Simulation summary

With DFT (r2SCAN), we obtain for NaAlSnTe2Se2 in C2 an average distance between Se and its 2 nearest neighbours of 2.476 Å and an average distance between Te and its 2 nearest neighbours of 2.693 Å.
Calculations on Pb3Zn2Se2Te3 in Cm with DFT-PBEsol yield an average distance between Se and its 2 nearest neighbours of 2.442 Å.
With r²SCAN+D3(BJ), we obtain for NbSeS<sub>4</sub> in C2/c, monoclinic an average distance between Se and its 2 nearest neighbours of 2.161 Å and an average distance between Nb and its 2 nearest neighbours of 2.340 Å.
Calculations on SrAl<sub>2</sub>TeSe<sub>3</sub> in Aem2, orthorhombic with DFT-PBEsol yield an average distance between Se and its 2 nearest neighbours of 2.413 Å.
Calculations on Si<sub>2</sub>Se<sub>2</sub>SO in C2, monoclinic with DFT (r2SCAN) yield an average distance between Se and its 2 nearest neighbours of 2.273 Å.
With DFT (r2SCAN), we obtain for Sr<sub>2</sub>SnO<sub>2</sub>Se<sub>2</sub> in C2/m, monoclinic an average distance between Se and its 2 nearest neighbours of 2.781 Å.
Calculations on As4O2Se3S in P1 with r²SCAN+D3(BJ) yield an average distance between Se and its 2 nearest neighbours of 2.467 Å.
With hybrid DFT (HSE06), we obtain for RaMg<sub>2</sub>SeS<sub>2</sub> in Immm, orthorhombic an average distance between Se and its 2 nearest neighbours of 2.607 Å.
Calculations on NbSe<sub>3</sub>S<sub>8</sub> in C2, monoclinic with r²SCAN+D3(BJ) yield an average distance between Se and its 2 nearest neighbours of 2.316 Å and an average distance between Nb and its 2 nearest neighbours of 2.403 Å.
Calculations on ordered RbAuSe<sub>1.5</sub>S<sub>0.5</sub> in Amm2, orthorhombic with DFT (r2SCAN) yield an average distance between Se and its 2 nearest neighbours of 2.484 Å.
With DFT (r2SCAN), we obtain for ordered K<sub>2</sub>PtSe<sub>1.5</sub>S<sub>0.5</sub> in C2, monoclinic an average distance between Se and its 2 nearest neighbours of 2.489 Å and an average distance between S and its 2 nearest neighbours of 2.384 Å.
With DFT (r2SCAN), we obtain for MgBe<sub>2</sub>SeS<sub>2</sub> in Cc, monoclinic an average distance between Se and its 2 nearest neighbours of 2.245 Å and an average distance between S and its 2 nearest neighbours of 2.131 Å.
With hybrid DFT (HSE06), we obtain for ordered Cs<sub>2</sub>PtSTe<sub>0.5</sub>Se<sub>0.5</sub> in Cm, monoclinic an average distance between Se and its 2 nearest neighbours of 2.482 Å and an average distance between Te and its 2 nearest neighbours of 2.613 Å.
With hybrid DFT (HSE06), we obtain for Cs2MgPbSe3S in Cm an average distance between Se and its 2 nearest neighbours of 2.643 Å and an average distance between S and its 2 nearest neighbours of 2.511 Å.
With HSE06+D3, we obtain for SiSe<sub>2</sub> in P2<sub>1</sub>/c, monoclinic an average distance between Se and its 2 nearest neighbours of 2.277 Å.
Calculations on ordered GeS<sub>0.5</sub>Se<sub>1.5</sub> in Cm, monoclinic with rVV10 yield an average distance between Se and its 2 nearest neighbours of 2.421 Å.
Calculations on K<sub>2</sub>MgGeSe<sub>3</sub>S in Cm, monoclinic with DFT (r2SCAN) yield an average distance between Se and its 2 nearest neighbours of 2.497 Å and an average distance between S and its 2 nearest neighbours of 2.362 Å.
With hybrid DFT (HSE06), we obtain for Ag2Bi2SeSF4 in Amm2 an average distance between Se and its 2 nearest neighbours of 2.459 Å.
With DFT (r2SCAN), we obtain for ordered KAlSe<sub>1.5</sub>S<sub>0.5</sub> in P1, triclinic an average distance between Se and its 2 nearest neighbours of 2.390 Å.